DFT results

TaNbCo₂Si₂ (P4̄m2, #115), (001) in-plane biaxial strain of -0.75% / DFT-PBEsol (remark: doubtful) / relative permittivity ε_r (electronic contribution, averaged over directions): 20.93 / long-wavelength index of refraction (isotropic average): 4.575
RbCsAg₃AuP₂ (Cm, #8) / DFT-PBEsol (remark: doubtful) / relative permittivity ε_r (electronic contribution, averaged over directions): 9.222 / long-wavelength index of refraction (isotropic average): 3.037
Sn₃TeSeI₂ (Cm, #8) / DFT-PBEsol (remark: doubtful) / relative permittivity ε_r (electronic contribution, averaged over directions): 16.61 / long-wavelength index of refraction (isotropic average): 4.076
Al₂SnS (I4̄2d, #122) / DFT-PBEsol (remark: doubtful) / relative permittivity ε_r (electronic contribution, averaged over directions): 13.70 / Tr(κ_L)/3 at room temperature: 8.357 W/m-K / phonon thermal conductivity perpendicular to the c-axis at room temperature: 8.756 W/m-K / c-axis lattice thermal conductivity at room temperature: 7.559 W/m-K / κ_l,avg (300 K, no isotope scattering): 8.768 W/m-K / long-wavelength index of refraction (isotropic average): 3.701
MgZn₂S₃ (Cmc2₁, #36) / r²SCAN+D3(BJ) / relative permittivity ε_r (electronic contribution, averaged over directions): 4.766 / long-wavelength index of refraction (isotropic average): 2.183
Ra2LuBiO6 (C2/m), on the lattice of Ra2LaBiO6 / DFT (r2SCAN) (remark: doubtful) / relative permittivity ε_r (electronic contribution, averaged over directions): 4.944 / long-wavelength index of refraction (isotropic average): 2.224
InAlSe2 (Cc) / DFT (r2SCAN) / relative permittivity ε_r (electronic contribution, averaged over directions): 7.880 / long-wavelength index of refraction (isotropic average): 2.807
MgIn₂SnN₄ (I4̄2m, #121), cell parameters taken from MgGa₂SnN₄ / DFT (r2SCAN) (remark: doubtful) / relative permittivity ε_r (electronic contribution, averaged over directions): 5.971 / long-wavelength index of refraction (isotropic average): 2.444
NaAsSe₃ (C2/m, #12) / DFT-PBEsol (remark: doubtful) / relative permittivity ε_r (electronic contribution, averaged over directions): 14.25 / long-wavelength index of refraction (isotropic average): 3.775
KGaGeS₄ (I4̄, #82) / DFT (r2SCAN) / relative permittivity ε_r (electronic contribution, averaged over directions): 4.501 / long-wavelength index of refraction (isotropic average): 2.122 / birefringence (n_e − n_o): -0.059
Tl₂PtBr₅Cl (I4mm, #107) / DFT (r2SCAN) / relative permittivity ε_r (electronic contribution, averaged over directions): 4.761 / long-wavelength index of refraction (isotropic average): 2.182
CsRbNa₂TiTe₄ (P2, #3) / DFT-PBEsol (remark: doubtful) / relative permittivity ε_r (electronic contribution, averaged over directions): 4.720 / long-wavelength index of refraction (isotropic average): 2.172
BeMg₃SeTe₂S (Cm, #8) / DFT (LDA) / relative permittivity ε_r (electronic contribution, averaged over directions): 5.690 / long-wavelength index of refraction (isotropic average): 2.385
MgCd₃Te₂SSe (Pm, #6) / DFT (r2SCAN) / relative permittivity ε_r (electronic contribution, averaged over directions): 6.075 / long-wavelength index of refraction (isotropic average): 2.465
YBO₂Se (Cmc2₁, #36) / DFT-PBEsol / relative permittivity ε_r (electronic contribution, averaged over directions): 4.357 / long-wavelength index of refraction (isotropic average): 2.087
LaTiTaO₆ (P3̄1c, #163), (0001) in-plane biaxial strain of +0.5% / DFT (r2SCAN) / relative permittivity ε_r (electronic contribution, averaged over directions): 4.553 / long-wavelength index of refraction (isotropic average): 2.134 / birefringence (n_e − n_o): -0.219
Ge2N2O (Cc) / DFT-PBEsol / relative permittivity ε_r (electronic contribution, averaged over directions): 4.326 / long-wavelength index of refraction (isotropic average): 2.080; vs observed: Ge2N2O (phase not stated): refractive index 1.8 (film, GeO2 layer nitrided by long ammonia anneal)
Mg₃Zn₃GeO₈ (C2/m, #12) / DFT-PBEsol / relative permittivity ε_r (electronic contribution, averaged over directions): 3.942 / long-wavelength index of refraction (isotropic average): 1.986
ZnAlInTiO₆ (R3, #146) / DFT (r2SCAN) / relative permittivity ε_r (electronic contribution, averaged over directions): 4.531 / long-wavelength index of refraction (isotropic average): 2.129 / birefringence (n_e − n_o): -0.129
Hg₂AlGa₃Se₄ (Cm, #8) / DFT (r2SCAN) / relative permittivity ε_r (electronic contribution, averaged over directions): 6.624 / long-wavelength index of refraction (isotropic average): 2.574
BaAg2HfSe4 (I222) / DFT-PBEsol (remark: doubtful) / relative permittivity ε_r (electronic contribution, averaged over directions): 8.367 / long-wavelength index of refraction (isotropic average): 2.893
double perovskite Ba₂LuSbO₆ / DFT-PBEsol / relative permittivity ε_r (electronic contribution, averaged over directions): 4.433 / long-wavelength index of refraction (isotropic average): 2.105 / birefringence (n_e − n_o): 0.000 / lowest optical-branch frequency at the BZ center (negative for an imaginary mode): -32.77 1/cm
alpha-Zn₂V₂O₇, biaxially strained by +3% in the (001) plane, cell otherwise fixed / r²SCAN+D3(BJ)-ATM / relative permittivity ε_r (electronic contribution, averaged over directions): 3.980 / long-wavelength index of refraction (isotropic average): 1.995
Zn₅S₄Te (I4̄m2, #119) / DFT (LDA) (remark: doubtful) / relative permittivity ε_r (electronic contribution, averaged over directions): 6.891 / long-wavelength index of refraction (isotropic average): 2.625
CuAlGaS₃Br (Cm, #8), shear strain of +1.5% between the [001] and [010] directions / r²SCAN+D3(BJ) / relative permittivity ε_r (electronic contribution, averaged over directions): 5.379 / long-wavelength index of refraction (isotropic average): 2.319
CdSnSeO₆ (P312, #149) / DFT-PBEsol (remark: doubtful) / relative permittivity ε_r (electronic contribution, averaged over directions): 4.580 / long-wavelength index of refraction (isotropic average): 2.140 / birefringence (n_e − n_o): -0.136
Zn₃Zr₂TiN₆ (P31m, #157) / DFT-PBEsol / relative permittivity ε_r (electronic contribution, averaged over directions): 9.703 / long-wavelength index of refraction (isotropic average): 3.115 / birefringence (n_e − n_o): -0.377
cubic perovskite BaZrO₃ / DFT-PBEsol / relative permittivity ε_r (electronic contribution, averaged over directions): 4.933 / long-wavelength index of refraction (isotropic average): 2.221 / birefringence (n_e − n_o): 0.000; vs observed: electronic permittivity 4
NaO (C2/m) / DFT (r2SCAN) / relative permittivity ε_r (electronic contribution, averaged over directions): 2.317 / long-wavelength index of refraction (isotropic average): 1.522
Au₂SnSSe₂ (Cmc2₁, #36) / DFT-PBEsol (remark: doubtful) / relative permittivity ε_r (electronic contribution, averaged over directions): 7.457 / long-wavelength index of refraction (isotropic average): 2.731
MgZnCd₂Se₄ (Cm, #8) / DFT-PBEsol (remark: doubtful) / relative permittivity ε_r (electronic contribution, averaged over directions): 6.815 / long-wavelength index of refraction (isotropic average): 2.611
Rh2O3(II)-type Ga₂O₃ / DFT-PBEsol / relative permittivity ε_r (electronic contribution, averaged over directions): 4.690 / long-wavelength index of refraction (isotropic average): 2.166; vs observed: Ga2O3 (β, C2/m): electronic permittivity 3.53, refractive index 1.9 (approximate, near infrared)